Crystal & System & Theory & Remark & Lower principal in-plane strain relative to the bulk lattice, positive if tensile [%] & Higher principal in-plane strain relative to the bulk lattice, positive if tensile [%] & Energy released on relaxing the in-plane lattice parameters [meV per cation] \\
\hline
a free-standing (100) film of 6 cation layers cut from non-polar orthorhombic (Pbcn) ZrO2 & indexed on a 5.0 × 5.6 × 5.2 Å cell, in-plane lattice relaxed, with areas as cut, bare & r2SCAN+rVV10 & not checked against measurements; the Pbcn crystal isn't quite a minimum; the film left that phase as it relaxed, and what it became depends on the search & -5.26 & 0.48 & 88.1 \\